Cl1 Mo1 Na3 O4 (P4/nmm), on the r2SCAN structure; G0W0 from r2SCAN, plus r2SCAN's shift by spin-orbit coupling; theoretical least direct gap: 7.59 eV